According to PET-MAD-S 1.6 (machine-learned potential), PtNi3Si4 in Pmc21 (+3% biaxial strain in the (001) plane) has a volume of 13.1 Å³/atom.
According to PBE, hafnium zirconium oxide (HfZr3O8) in P-4m2, No. 115 (+2.25% biaxial strain in the (100) plane) has a lattice constant c of 10.77 Å, a density of 6.814 g/cm³, a mean distance to the nearest neighbour of 2.065 Å, a shortest distance from O to its first shell of neighbours of 2.046 Å, a longest distance from O to its first shell of neighbours of 2.094 Å and a strain normal to the (100) plane of -1.722 %.